Computed values

Zr(NMe2)4 adsorbed on amorphous SiO2 with 4.1 Si-CH3 per nm² (molecular adsorbate, areal density 0.69 nm⁻²) was studied in RPBE-D3//r²SCAN+rVV10 (remark: not checked against measurements; one small patch, and a learned potential made the glass), where its adsorption energy, defined as E(adsorbate/surface) − E(surface) − E(free adsorbate) equals -0.89 eV.